| formula | symmetry | theory | result |
|---|---|---|---|
| Li6Ge2O7 | P2_1/c | r²SCAN | stiffness coefficient c11 165 GPa; stiffness coefficient c12 49.4 GPa; stiffness coefficient c13 52.6 GPa; stiffness coefficient c22 118 GPa; stiffness coefficient c23 56.6 GPa; stiffness coefficient c33 146 GPa |
| La2AuAlSe5 | Cmc2_1 | r²SCAN+rVV10 shifted to the HSE06 gap | static refractive index n(0) 2.92; ion-clamped dielectric constant 8.50; index of refraction at 589 nm 3.36; Δn (long-wavelength limit) 0.066; birefringence (λ = 589 nm) 0.152; direct optical absorption onset E_onset at 1 μm⁻¹ 1.91 eV |